Computed values

compound  system  theory  remark  result
uncovered (0001) surface of the hexagonal phase of La2O3  ordered monolayer of the sulfonic acid C18H38O3S (R-SO3H → RSO3* + H*, R = octadecyl, H* on a surface anion), 4.99 molecules per nm², 2 per cell  rev-vdW-DF2  this kind of calculation missed its lab check; includes a rearrangement of the surface  height of the monolayer's topmost atom above that of the uncoated surface, excluding hydrogen atoms 21.2 angstrom
the gas-phase protolysis SiCl3CH3 + HCl → SiCl4 + CH4  -  PW6B95-D3(BJ)//ωB97X-D3(BJ)  -  Δ_rH(298 K) -73.8 kJ mol⁻¹